DFT results

HISS predicts that the oxygen-vacancy–nitrogen complex near the interface of a-Al₂O₃-capped β-Ga₂O₃(2̄01) (within non-crystalline Al₂O₃, 0.7 Å from interface no. 2) (remark: one site in one model; shallow levels aren't counted; includes a wider rearrangement of the stack; a more oxidized form may be more stable) has a ground-state charge q at the p-type limit (EF = VBM) of β-Ga₂O₃ of 5 e and a lowest-formation-energy charge state, EF at CBM of β-Ga₂O₃ of -1 e.